At the r2SCAN + Kubo-Greenwood on PBEsol geometries level, randomly placed Cu atoms on Ni sites in NiSi (Pnma) (6.2 per 100 lattice sites, or 12% of the Ni sites, atoms at rest, averaged over directions) (remark: the extrapolation to zero broadening is over 20% unsure) shows a ρ0 of 8.7 μΩ·cm and a ratio of residual resistivity ρ0 to defect content of 1.4 μΩ cm per % of sites.